At the DFT-HSE06 level, monoclinic FeGa$_{2}$Zr$_{6}$N$_{3}$ in C2/m, no. 12 shows a calculated band gap of 0.00 eV.